Calculated properties

ωB97M-V//ωB97X-D3(BJ) gives gaseous Li(OH) (name: hydroxolithium) (remark: more diffuse functions might bind the anion more) a Li 2s share of the extra electron's orbital in the relaxed anion of 70 %, a share of the extra electron's orbital in the relaxed anion that lies outside the free atoms' occupied shells of 29 % and a root-mean-square radius of the extra electron's orbital in the relaxed anion of 4.0 Å.

r2SCAN molecular dynamics predicts that one impact of a neutral 25 eV Ar atom on clean Si(100)-p(2×2) with buckled dimers (0° off normal, aimed 0.1 Å from the uppermost Si, initial line of flight 0.10 Å from top Si and 1.82 Å from Si at depth 1.4 Å, T_sub = 0 K) (remark: one trajectory, not a mean) has a greatest depth of the Ar (below the host's highest atom, negative above it) of 0.12 Å, a closest approach of the projectile to any Si atom of 1.53 Å and a greatest recoil energy of any of the slab's Si atoms of 19.01 eV.

B2GP-PLYP-D3(BJ)//ωB97X-D3(BJ) gives the gas-phase ion-pair formation e⁻ + SiMe2(OSiMe3)2 → (CH3)3SiOSi(CH3)OSi(CH3)3⁺ + CH3⁻ + e⁻ (parent molecule: octamethyltrisiloxane) (remark: not checked against measurements) a thermochemical threshold energy at 0 K of 9.49 eV.

PBEsol at r2SCAN's lattice predicts that interstitial oxygen (O(i)) in α-quartz SiO2 (charge -2, C1 symmetry, local vibrational mode: the only one, mainly a stretch of Si-O, in a phonon gap) (remark: its lab check passed, but had no case like this; may lie within the host's longitudinal optical band) has a harmonic wavenumber (72-site cell, one k-point) of 895 cm-1.